{"compound": "HgRuMo", "space_group": "I4mm", "method": "OFR2", "mean density of states in a window of roughly ±0.2 eV centred on E_F [states/eV per atom]": 0.762, "mean Fermi velocity ⟨v_F⟩ [10⁵ m/s]": 4.067}
{"compound": "NaKAsH", "space_group": "P3m1", "method": "DFT (PBEsol)", "remark": "doubtful", "static k value": 13}